{"formula": "Ti3Ru2NiGa2Al", "sg": "Amm2", "xc": "SevenNet-0 (machine-learned potential)", "volume [Å³ per atom]": 14.8}
{"formula": "BiBaSe₂F", "sg": "P4/nmm", "case": "under uniaxial strain of +1% in the [110] direction", "xc": "SevenNet-0 (machine-learned potential)", "volume [Å³ per atom]": 27.9}
{"formula": "Au₂Na₂SeS₅", "sg": "C2", "xc": "PBEsol", "volume [Å³ per atom]": 22.8}
{"formula": "SnSiC₂", "sg": "R3m", "xc": "r2SCAN+rVV10", "volume [Å³ per atom]": 13.6}